Calculated properties

According to SCAN, GaSbO4 [No. 13] has a calculated direct band gap of 2.244 eV. According to PET-MAD-S 1.6 (machine-learned potential), MgCuGaSe3 [Cm] has a minimum optical phonon frequency ω_min at the Γ point (imaginary modes negative) of 57.91 cm-1. According to BLYP, Mg2Sc2Ni [No. 69] (remark: doubtful: the k-mesh, or the interpolation on it, may be too coarse) has a volume of 21.0 A^3/atom. According to vdW-DF3-opt2, Sr2SnGe2 [P2/m] has a calculated bandgap energy of 0.00 eV. According to optB88-vdW, Sc2BiAs [No. 166] has a density of electronic states g(E) within roughly 0.2 eV on either side of the Fermi level of 0.244 states/eV per atom and a mean magnitude of the group velocity on the Fermi surface of 5.468 10⁵ m/s. According to LDA, MoNi2Al [No. 194] (remark: doubtful: it includes the strain energy of another functional's geometry) has a heat of formation of -0.23 eV per atom. According to PBEsol, GaGeP [No. 156] ([0001]–[11-20] shear strain: +4.5%) has a calculated bandgap energy of 0.51 eV. At the SCAN+rVV10 level, Cu2ZnSiS2Se2 [No. 42] shows a calculated direct band gap of 1.110 eV. According to r2SCAN, Hf6Nb2MoIn3 [No. 65] has a volume of 20.6 A^3/atom. According to HSE06, ScHfAu4 [No. 123] has a volume of 18.3 A^3/atom. At the PET-OMAD-S (machine-learned potential) level, In3Ga5P2As6 [No. 160] ([1-100]–[0001] shear strain: +1.2%) (remark: without LO-TO splitting) shows a highest-frequency Γ mode without LO–TO splitting of 348 cm-1. At the AM05 level, Y2TiMoO8 [No. 82] shows a volume of 12.0 A^3/atom.